Crystal & Symmetry & Method & ΔH$_{f}$ [eV per atom] \\
\hline
orthorhombic lanthanum titanium trioxide & - & r²SCAN & -3.52 \\
Gd$_{2}$ZrO$_{5}$ & Cmcm & r²SCAN & -3.70 \\
LaPS & Pnma & r²SCAN & -1.90 \\
ordered In$_{0.5}$Al$_{0.5}$Bi & I-42d & r²SCAN & -0.04 \\
Cd$_{2}$ZnS$_{3}$ & Cmc2$_{1}$ & r²SCAN & -0.86 \\
BaMg$_{2}$P$_{2}$ & P-3m1 & r2SCAN+rVV10 & -1.13 \\
ScGaO3 & Pm-3m & HSE06 & -2.13 \\
ilmenite-type CuVO$_{3}$ & R-3 & r²SCAN & -1.92 \\
MnPd$_{6}$Bi & P4/mmm & r²SCAN & -0.31 \\
Sc$_{2}$BiAs & P6$_{3}$/mmc & r²SCAN & -1.21 \\
Au$_{7}$Tl$_{2}$ & R-3m & r²SCAN & 0.00 \\
La$_{3}$Ge & P4$_{2}$/n & PBEsol & -0.49 \\